Calculated properties

When a Mo vacancy (V_Mo) close to the interface between amorphous SiO₂ and the underlying monolayer MoS₂ (3.1 Å into the monolayer MoS2 from interface 1, at a site bonded to 6 S) is calculated with HSE06+D3(BJ) (remark: one site in one model; one charge is only metastable; includes a wider rearrangement of the stack; the carrier is trapped on other atoms nearby; not converged with the cell's size; a broken-symmetry spin state; this method missed its lab check), the vertical level for charge -2 → -3 above the VBM of monolayer MoS₂ is 2.80 eV, the lattice relaxation energy following the vertical -2 → -3 transition is 0.35 eV, the vertical level for charge -3 → -2 above the VBM of monolayer MoS₂ is 2.45 eV, the lattice relaxation energy following the vertical -3 → -2 transition is 0.00 eV and the ΔQ (-2/-3) is 3.0 amu^½ Å.